DFT results

Within GGA-PBEsol, BaNi2P4 (Immm) (r2SCAN structure, axes a < b < c) is found to have a mean Fermi velocity vF of 5.66 ×10⁵ m/s.
Within HSE, ZrSi2 (Cmcm) (r2SCAN structure, axes c < a < b) is found to have a mean Fermi velocity vF of 7.63 ×10⁵ m/s.
Within HSE, pentavanadium trisilicide (V₅Si₃) (I4/mcm) (relaxed using the r2SCAN functional) is found to have a mean Fermi velocity vF of 3.00 ×10⁵ m/s.
Within r²SCAN, pentatitanium trisilicide (Ti₅Si₃) (P6₃/mcm) (relaxed using the r2SCAN functional) is found to have a mean Fermi velocity vF of 2.93 ×10⁵ m/s.
the ruthenium silicide Ru₂Si (Pnma) (r²SCAN meta-GGA geometry, axes labelled c, a, b from longest to shortest) was studied in LAK, where its mean Fermi velocity vF equals 3.40 ×10⁵ m/s.
rhodium monotelluride (RhTe) (P6₃/mmc) (relaxed using the r2SCAN functional) was studied in LAK, where its mean Fermi velocity vF equals 6.79 ×10⁵ m/s.
L21 InPd₂Y (relaxed using the r2SCAN functional) was studied in GGA-PBEsol (remark: the lattice has imaginary phonons at 295 K in one or more functionals), where its mean Fermi velocity vF equals 7.08 ×10⁵ m/s.
Within HSE, intermetallic La₃Ir₂ (R3̄) (relaxed using the r2SCAN functional) (remark: the structure isn't fully relaxed) is found to have a mean Fermi velocity vF of 3.29 ×10⁵ m/s.
Within r2SCAN + SOC, intermetallic CaZnSn (P6₃mc) (relaxed using the r2SCAN functional) is found to have a mean Fermi velocity vF of 5.56 ×10⁵ m/s.
the lanthanum rhodium arsenide LaRhAs (I4₁md) (relaxed using the r2SCAN functional) was studied in r²SCAN, where its mean Fermi velocity vF equals 4.17 ×10⁵ m/s.
Ba5Pb3 (I4/mcm) (r2SCAN structure) was studied in HSE (remark: the structure isn't fully relaxed; its Fermi surface is small, so slight doping could change this greatly), where its mean Fermi velocity vF equals 3.29 ×10⁵ m/s.
intermetallic Hg₃Tl (Pm3̄m) (relaxed using the r2SCAN functional) was studied in HSE, where its mean Fermi velocity vF equals 14.5 ×10⁵ m/s.
Within r2SCAN + SOC, the rhodium boride Rh₅B₄ (P6₃/mmc) (relaxed using the r2SCAN functional) is found to have a mean Fermi velocity vF of 4.09 ×10⁵ m/s.
D022 Al3Hf (I4/mmm) (r2SCAN structure) was studied in LAK, where its mean Fermi velocity vF equals 8.15 ×10⁵ m/s.
Within LAK, intermetallic Au₂TiAl (Fm3̄m) (relaxed using the r2SCAN functional) (remark: the lattice has imaginary phonons at 295 K in one or more functionals) is found to have a mean Fermi velocity vF of 6.05 ×10⁵ m/s.
Within r²SCAN, LaGa6 (P4/nbm) (r2SCAN structure) is found to have a mean Fermi velocity vF of 9.18 ×10⁵ m/s.
Nb₃B₃C (Cmcm) (r2SCAN-relaxed structure, c < a < b) was studied in r2SCAN + SOC, where its mean Fermi velocity vF equals 5.71 ×10⁵ m/s.
Within LAK, C14 Laves phase Re₂Lu (relaxed using the r2SCAN functional) is found to have a mean Fermi velocity vF of 4.88 ×10⁵ m/s.
Within HSE, the barium magnesium iridium germanide Ba₂MgIr₄Ge₄ (Cmcm) (r²SCAN meta-GGA geometry, axes labelled c, a, b from longest to shortest) is found to have a mean Fermi velocity vF of 3.79 ×10⁵ m/s.
Within LAK, the rhenium nitride Re₂N (P6₃/mmc) (relaxed using the r2SCAN functional) is found to have a mean Fermi velocity vF of 6.63 ×10⁵ m/s.
1T-nickel ditelluride (P3̄m1) (relaxed using the r2SCAN functional) was studied in r2SCAN + SOC (remark: without dispersion, so weakly bound layers or chains may lie too far apart), where its mean Fermi velocity vF equals 6.31 ×10⁵ m/s.
Cr3Si-type trimolybdenum silicide (relaxed using the r2SCAN functional) was studied in GGA-PBEsol, where its mean Fermi velocity vF equals 6.39 ×10⁵ m/s.
AlB2-type ZrB2 (P6/mmm) (r2SCAN structure) was studied in HSE, where its mean Fermi velocity vF equals 10.7 ×10⁵ m/s.
germanium triphosphide (GeP₃) (R3̄m) (relaxed using the r2SCAN functional) was studied in LAK, where its mean Fermi velocity vF equals 8.54 ×10⁵ m/s.